DFT results

When a N–vacancy defect pair (NO–VO) in monoclinic ZrO2 (#14) (charge 0, spin 1/2, on the O site with 4 Zr at a mean 2.21 Å and the O site with 3 Zr at a mean 2.09 Å, about C1 symmetry, nucleus: Zr with 6 O at 2.08 to 2.28 Å and 1 N at 2.21 Å, 6.23 Å from the atom with the most spin) is calculated with PBEsol on HSE06 geometries (remark: hardly checked against measurements for such a metal; much of the isotropic part may be the PAW potential's error; the isotropic part is numerically unsure by about 3 MHz; the orbital term is left out, and may be large; the isotropic part lacks core polarization), the ⁹¹Zr isotropic hyperfine coupling constant is -10.6 MHz. When substitutional Ga on the Hf site (GaHf) in ZrHfO4 (#7) (polar orthorhombic phase, Hf and Zr in alternate (001) planes, charge -2, spin 1/2, about C1 symmetry, nucleus: Zr with 7 O at 2.01 to 2.29 Å, 3.46 Å from the atom with the most spin) is calculated with r²SCAN on HSE06 geometries (remark: this charge is never the stable one; the isotropic part is numerically unsure by about 3 MHz; the isotropic part lacks core polarization; in a test radical the isotropic part was over 25% off the all-electron value), the ⁹¹Zr isotropic hyperfine coupling constant is -3.64 MHz.